W3NiB3 (Cmcm), r²SCAN geometry, a < b < c setting by r2SCAN meta-GGA => a-axis ρ₀λ figure of merit in the constant-mean-free-path approximation 16.0 ×10⁻¹⁶ Ω m², (ρ₀λ)_b, constant mean free path 13.0 ×10⁻¹⁶ Ω m², product of bulk resistivity and electron mean free path for current along c, with constant mean free path 15.1 ×10⁻¹⁶ Ω m², resistivity times electron mean free path (same λ for all states, from the directional mean of the conductivity) 14.6 ×10⁻¹⁶ Ω m²
Heusler LiAg2In by r²SCAN+SOC (remark: not checked against measurements) => resistivity–mean free path product, constant-λ approximation 9.56 ×10⁻¹⁶ Ω m²
NbPt3 (P21/m), r2SCAN structure, axes a < b < c by r²SCAN+SOC => resistivity times electron mean free path (same λ for all states, from the directional mean of the conductivity) 27.2 ×10⁻¹⁶ Ω m²
LiNi2Sn (Fm-3m) by LAK (remark: not checked against measurements; the lattice has imaginary phonons at 295 K in one or more functionals) => resistivity–mean free path product, constant-λ approximation 7.39 ×10⁻¹⁶ Ω m²
NiAs-type PtSb (P63/mmc), r2SCAN structure by HSE06 hybrid DFT => a-axis ρ₀λ figure of merit in the constant-mean-free-path approximation 11.1 ×10⁻¹⁶ Ω m², product of bulk resistivity and electron mean free path for current along c, with constant mean free path 11.3 ×10⁻¹⁶ Ω m², resistivity times electron mean free path (same λ for all states, from the directional mean of the conductivity) 11.2 ×10⁻¹⁶ Ω m²
Pd5TlAs (P4/mmm), r2SCAN lattice parameters and atomic positions by HSE06 hybrid DFT => a-axis ρ₀λ figure of merit in the constant-mean-free-path approximation 40.3 ×10⁻¹⁶ Ω m², product of bulk resistivity and electron mean free path for current along c, with constant mean free path 29.3 ×10⁻¹⁶ Ω m², resistivity times electron mean free path (same λ for all states, from the directional mean of the conductivity) 35.8 ×10⁻¹⁶ Ω m²
LuSn2 (Cmcm), r²SCAN geometry, c < a < b setting by LAK => a-axis ρ₀λ figure of merit in the constant-mean-free-path approximation 16.2 ×10⁻¹⁶ Ω m², (ρ₀λ)_b, constant mean free path 19.1 ×10⁻¹⁶ Ω m², product of bulk resistivity and electron mean free path for current along c, with constant mean free path 11.8 ×10⁻¹⁶ Ω m², resistivity times electron mean free path (same λ for all states, from the directional mean of the conductivity) 15.1 ×10⁻¹⁶ Ω m²
CaZnPb (P6_3/mmc), r2SCAN lattice parameters and atomic positions by HSE06 hybrid DFT => a-axis ρ₀λ figure of merit in the constant-mean-free-path approximation 99.8 ×10⁻¹⁶ Ω m², product of bulk resistivity and electron mean free path for current along c, with constant mean free path 395 ×10⁻¹⁶ Ω m², resistivity times electron mean free path (same λ for all states, from the directional mean of the conductivity) 133 ×10⁻¹⁶ Ω m²
YIr4B4 (P4_2/n), r2SCAN lattice parameters and atomic positions by r²SCAN+SOC => a-axis ρ₀λ figure of merit in the constant-mean-free-path approximation 60.1 ×10⁻¹⁶ Ω m², product of bulk resistivity and electron mean free path for current along c, with constant mean free path 17.1 ×10⁻¹⁶ Ω m², resistivity times electron mean free path (same λ for all states, from the directional mean of the conductivity) 32.7 ×10⁻¹⁶ Ω m²
SrPtIn (Pnma), at the r2SCAN equilibrium geometry, lattice constants ordered b < a < c by r2SCAN meta-GGA => a-axis ρ₀λ figure of merit in the constant-mean-free-path approximation 22.6 ×10⁻¹⁶ Ω m², (ρ₀λ)_b, constant mean free path 12.6 ×10⁻¹⁶ Ω m², product of bulk resistivity and electron mean free path for current along c, with constant mean free path 27.8 ×10⁻¹⁶ Ω m², resistivity times electron mean free path (same λ for all states, from the directional mean of the conductivity) 18.8 ×10⁻¹⁶ Ω m²
4H-Ag (P63/mmc) by HSE06 hybrid DFT (remark: not checked against measurements) => a-axis ρ₀λ figure of merit in the constant-mean-free-path approximation 8.52 ×10⁻¹⁶ Ω m², product of bulk resistivity and electron mean free path for current along c, with constant mean free path 8.89 ×10⁻¹⁶ Ω m², ρλ averaged over directions at constant λ 8.64 ×10⁻¹⁶ Ω m²
L21 Cu2ScAl by HSE06 hybrid DFT (remark: not checked against measurements) => resistivity–mean free path product, constant-λ approximation 13.4 ×10⁻¹⁶ Ω m²
YNiIn (P-62m), r2SCAN structure by HSE06 hybrid DFT => a-axis ρ₀λ figure of merit in the constant-mean-free-path approximation 18.3 ×10⁻¹⁶ Ω m², product of bulk resistivity and electron mean free path for current along c, with constant mean free path 9.30 ×10⁻¹⁶ Ω m², resistivity times electron mean free path (same λ for all states, from the directional mean of the conductivity) 13.8 ×10⁻¹⁶ Ω m²
YPd (Cmcm), r2SCAN structure, axes a < c < b by LAK => a-axis ρ₀λ figure of merit in the constant-mean-free-path approximation 12.0 ×10⁻¹⁶ Ω m², (ρ₀λ)_b, constant mean free path 23.3 ×10⁻¹⁶ Ω m², product of bulk resistivity and electron mean free path for current along c, with constant mean free path 8.69 ×10⁻¹⁶ Ω m², resistivity times electron mean free path (same λ for all states, from the directional mean of the conductivity) 12.4 ×10⁻¹⁶ Ω m²
Li2Ca (Fd-3m), r2SCAN lattice parameters and atomic positions by DFT (PBEsol) => resistivity–mean free path product, constant-λ approximation 11.2 ×10⁻¹⁶ Ω m²
Y2Au2Sn (P4_2/mnm), r2SCAN lattice parameters and atomic positions by r2SCAN meta-GGA => a-axis ρ₀λ figure of merit in the constant-mean-free-path approximation 41.3 ×10⁻¹⁶ Ω m², product of bulk resistivity and electron mean free path for current along c, with constant mean free path 15.9 ×10⁻¹⁶ Ω m², resistivity times electron mean free path (same λ for all states, from the directional mean of the conductivity) 27.0 ×10⁻¹⁶ Ω m²
SrPdGa3 (Cmcm), r2SCAN structure, axes c < a < b by HSE06 hybrid DFT => a-axis ρ₀λ figure of merit in the constant-mean-free-path approximation 21.7 ×10⁻¹⁶ Ω m², (ρ₀λ)_b, constant mean free path 28.1 ×10⁻¹⁶ Ω m², product of bulk resistivity and electron mean free path for current along c, with constant mean free path 18.9 ×10⁻¹⁶ Ω m², resistivity times electron mean free path (same λ for all states, from the directional mean of the conductivity) 22.3 ×10⁻¹⁶ Ω m²
CaTl3 (Pm-3m), r2SCAN lattice parameters and atomic positions by HSE06 hybrid DFT => resistivity–mean free path product, constant-λ approximation 10.1 ×10⁻¹⁶ Ω m²
RhZn13 (C2/m), r2SCAN-relaxed structure, c < b < a by HSE06 hybrid DFT => resistivity times electron mean free path (same λ for all states, from the directional mean of the conductivity) 16.0 ×10⁻¹⁶ Ω m²
La2B3Br (P-6m2), r2SCAN lattice parameters and atomic positions by DFT (PBEsol) => a-axis ρ₀λ figure of merit in the constant-mean-free-path approximation 37.5 ×10⁻¹⁶ Ω m², product of bulk resistivity and electron mean free path for current along c, with constant mean free path 37.6 ×10⁻¹⁶ Ω m², resistivity times electron mean free path (same λ for all states, from the directional mean of the conductivity) 37.5 ×10⁻¹⁶ Ω m²
diruthenium phosphide (Pnma), at the r2SCAN equilibrium geometry, lattice constants ordered b < a < c by r²SCAN+SOC => a-axis ρ₀λ figure of merit in the constant-mean-free-path approximation 19.6 ×10⁻¹⁶ Ω m², (ρ₀λ)_b, constant mean free path 24.4 ×10⁻¹⁶ Ω m², product of bulk resistivity and electron mean free path for current along c, with constant mean free path 24.8 ×10⁻¹⁶ Ω m², resistivity times electron mean free path (same λ for all states, from the directional mean of the conductivity) 22.7 ×10⁻¹⁶ Ω m²
Li2PtIn (F-43m) by r2SCAN meta-GGA (remark: not checked against measurements) => resistivity–mean free path product, constant-λ approximation 9.46 ×10⁻¹⁶ Ω m²
Sr2Rh (Fm-3m), r2SCAN lattice parameters and atomic positions by HSE06 hybrid DFT (remark: the lattice has imaginary phonons at 295 K in one or more functionals) => resistivity–mean free path product, constant-λ approximation 16.9 ×10⁻¹⁶ Ω m²
Zr5Sn3N (P6_3/mcm), r2SCAN lattice parameters and atomic positions by r²SCAN+SOC => a-axis ρ₀λ figure of merit in the constant-mean-free-path approximation 32.9 ×10⁻¹⁶ Ω m², product of bulk resistivity and electron mean free path for current along c, with constant mean free path 18.4 ×10⁻¹⁶ Ω m², resistivity times electron mean free path (same λ for all states, from the directional mean of the conductivity) 26.1 ×10⁻¹⁶ Ω m²
YCu4Al8 (I4/mmm), r2SCAN structure by r²SCAN+SOC => a-axis ρ₀λ figure of merit in the constant-mean-free-path approximation 17.9 ×10⁻¹⁶ Ω m², product of bulk resistivity and electron mean free path for current along c, with constant mean free path 16.6 ×10⁻¹⁶ Ω m², resistivity times electron mean free path (same λ for all states, from the directional mean of the conductivity) 17.4 ×10⁻¹⁶ Ω m²
LiPd2Sn (Fm-3m) by LAK (remark: not checked against measurements; the lattice has imaginary phonons at 295 K in one or more functionals) => resistivity–mean free path product, constant-λ approximation 8.27 ×10⁻¹⁶ Ω m²
Hf2CuSb3 (P-4m2), r2SCAN structure by LAK => a-axis ρ₀λ figure of merit in the constant-mean-free-path approximation 14.2 ×10⁻¹⁶ Ω m², product of bulk resistivity and electron mean free path for current along c, with constant mean free path 36.7 ×10⁻¹⁶ Ω m², resistivity times electron mean free path (same λ for all states, from the directional mean of the conductivity) 17.9 ×10⁻¹⁶ Ω m²
Pd2B (Pnnm), r²SCAN geometry, c < a < b setting by LAK => a-axis ρ₀λ figure of merit in the constant-mean-free-path approximation 13.1 ×10⁻¹⁶ Ω m², (ρ₀λ)_b, constant mean free path 7.77 ×10⁻¹⁶ Ω m², product of bulk resistivity and electron mean free path for current along c, with constant mean free path 23.3 ×10⁻¹⁶ Ω m², resistivity times electron mean free path (same λ for all states, from the directional mean of the conductivity) 12.1 ×10⁻¹⁶ Ω m²
SrRu2P2 (I4/mmm), r2SCAN lattice parameters and atomic positions by r²SCAN+SOC => a-axis ρ₀λ figure of merit in the constant-mean-free-path approximation 18.8 ×10⁻¹⁶ Ω m², product of bulk resistivity and electron mean free path for current along c, with constant mean free path 24.1 ×10⁻¹⁶ Ω m², resistivity times electron mean free path (same λ for all states, from the directional mean of the conductivity) 20.3 ×10⁻¹⁶ Ω m²
LuOs2 (P6_3/mmc) by r²SCAN+SOC (remark: not checked against measurements) => a-axis ρ₀λ figure of merit in the constant-mean-free-path approximation 19.2 ×10⁻¹⁶ Ω m², product of bulk resistivity and electron mean free path for current along c, with constant mean free path 7.77 ×10⁻¹⁶ Ω m², ρλ averaged over directions at constant λ 12.9 ×10⁻¹⁶ Ω m²
TiRe (Pm-3m), r2SCAN structure by LAK => resistivity–mean free path product, constant-λ approximation 6.19 ×10⁻¹⁶ Ω m²
Ba5Sn3 (I4/mcm), r2SCAN lattice parameters and atomic positions by HSE06 hybrid DFT (remark: its Fermi surface is small, so slight doping could change this greatly) => a-axis ρ₀λ figure of merit in the constant-mean-free-path approximation 247 ×10⁻¹⁶ Ω m², product of bulk resistivity and electron mean free path for current along c, with constant mean free path 578 ×10⁻¹⁶ Ω m², resistivity times electron mean free path (same λ for all states, from the directional mean of the conductivity) 305 ×10⁻¹⁶ Ω m²